DFT results

Q: What does r²SCAN give for Ta3Cr [P4/mmm] (remark: metallic, and in good metals electrons carry most of the heat)?
A: The bulk over shear modulus is 3.38, the longitudinal sound speed is 4.32 km/s, the transverse sound speed is 1.99 km/s, the mean sound speed is 2.24 km/s, the Debye temperature is 263 K and the minimum lattice thermal conductivity is 0.71 W/(m K).

Q: What does r²SCAN give for Zr2TiAgN [P4/mmm]?
A: The log moment slope with log volume is 1.95 and the hydrostatic bulk modulus is 157 GPa.

Q: What does r²SCAN give for Sr3Zn2Ga4 [P-6m2]?
A: The permittivity at 633 nm (ε1) is 0.14 and the permittivity at 633 nm (ε2) is 18.

Q: What does r2SCAN+U give for Bi6CoO8(SO4)2 [C2]?
A: The mean Bader charge (Bi) is 1.98 e, the mean Bader charge (Co) is 1.44 e, the mean Bader charge (S) is 4.05 e and the mean Bader charge (O) is -1.34 e.